At the DD-PBE0 on HSE06 geometries level, Mg on Hf's site next to W on Hf's site in monoclinic HfO2 (space group P21/c) (charge +1, spin 1/2, about C1 symmetry, nucleus: Hf with 7 O at 2.03 to 2.21 Å, 2.17 Å from the atom with the most spin) (remark: this charge is never the stable one) shows a net unpaired spin inside the atomic Voronoi polyhedron of -0.012 electrons.
At the PBEsol on HSE06 geometries level, interstitial Mo in 4H-SiC (space group P63mc) (4H polytype, charge +3, spin 3/2, about C3v symmetry, nucleus: Si with 4 C at 1.76 to 2.06 Å and 1 Mo at 2.27 Å, 2.27 Å from the atom with the most spin, mean of 3 alike) (remark: the ground state is unsure) shows a net unpaired spin inside the atomic Voronoi polyhedron of 0.064 electrons.